Calculated properties

compound, symmetry, system, method, result, experimental value
Mg3HfO5, P2/c, no spin, r2SCAN, density 5.59 g/cm3; cohesive energy (E_coh) 6.01 eV per atom, -
manganese(II) oxide, "P63/mmc, hexagonal", -, r²SCAN+U, maximum local moment m_max 4.24 μB; saturation magnetisation μ_0M_s 0.00 T; energy of the lowest non-ferromagnetic order relative to the ferromagnetic state -89.2 meV per magnetic atom, "MnO (Fm-3m): ordered moment 5 μB (for Mn, neutron diffraction)"
GaAlO2, R-3m, -, r2SCAN, volume 10 Å3/atom, -
Pt3Se2, "Cmmm, orthorhombic", -, r²SCAN+rVV10, net magnetic moment μ 0.0 Bohr magnetons per atom, -
HfMn4Si3, "Cmcm, orthorhombic", -, r2SCAN, volume 13 Å3/atom, -
cobalt disulfide (101) surface, "Pnnm, orthorhombic", -, r²SCAN+rVV10, workfunction 4.8 eV, -
Mo2Se5, "P3, trigonal", -, r²SCAN+rVV10, calculated bandgap 1.0 eV, -
Pb5SnO8, "P21212, orthorhombic", -, HSE06, calculated bandgap 2.4 eV, -